Relaxed structures from a DFT study of the aqueous cleavage of the Si-Si bond of SiH2(SiH3)-SiH3 (a cluster model of silicon) by water; 2 further explicit waters

They can include metastable forms and fragments. Learned potentials proposed many of the starting structures.

The reactants' complex (14 H, 3 O and 3 Si atoms, singlet), relaxed in B3LYP-D4 in a continuum of water:
20
pbc="F F F"
Si 2.342 -0.299 0.68
Si 0.695 1.374 0.646
Si 0.207 1.985 -1.568
O -3.03 0.374 -0.738
O -1.26 -1.759 -0.721
O -0.698 -2.234 1.944
H 3.622 0.241 0.15
H 2.579 -0.801 2.06
H 1.93 -1.444 -0.174
H -0.529 0.894 1.341
H 1.198 2.569 1.38
H -0.911 2.962 -1.634
H -0.153 0.79 -2.374
H 1.411 2.61 -2.178
H -2.381 -0.368 -0.762
H -3.089 0.677 -1.656
H -0.992 -1.925 0.214
H -0.434 -1.559 -1.187
H -0.649 -1.404 2.444
H 0.141 -2.682 2.132

The products' complex (14 H, 3 O and 3 Si atoms, singlet), relaxed in B3LYP-D4 in a continuum of water:
20
pbc="F F F"
Si 0.92 -1.052 1.79
Si 1.93 0.852 0.842
Si -1.986 1.935 0.153
O 1.292 1.256 -0.63
O 0.798 -0.768 -2.308
O -1.252 -2.256 -1.241
H 1.159 -2.253 0.944
H -0.548 -0.883 1.951
H 1.513 -1.308 3.132
H 1.745 2.032 1.724
H 3.396 0.595 0.738
H -1.911 0.543 -0.348
H -1.563 2.879 -0.91
H -3.39 2.234 0.535
H -1.119 2.09 1.344
H 0.052 -1.311 -1.951
H 1.099 0.522 -1.276
H 0.504 -0.477 -3.185
H -1.739 -1.673 -0.636
H -0.899 -2.956 -0.669

An intermediate (14 H, 3 O and 3 Si atoms, singlet), relaxed in B3LYP-D4 in a continuum of water:
20
pbc="F F F"
Si -1.047 2.329 0.48
Si -2.134 0.244 0.535
Si 1.685 -0.382 1.687
O -1.091 -0.985 0.059
O -0.369 -1.542 -2.312
O 1.92 -0.835 -1.68
H -0.091 2.479 1.607
H -0.309 2.483 -0.801
H -2.058 3.418 0.577
H -2.665 -0.045 1.893
H -3.255 0.203 -0.435
H 2.568 0.851 1.737
H 0.877 -0.135 2.95
H 2.667 -1.403 2.236
H -0.15 -0.892 0.441
H -0.804 -1.335 -1.4
H 0.651 -1.258 -2.144
H -0.754 -0.939 -2.973
H 2.585 -1.54 -1.76
H 1.775 -0.717 -0.697
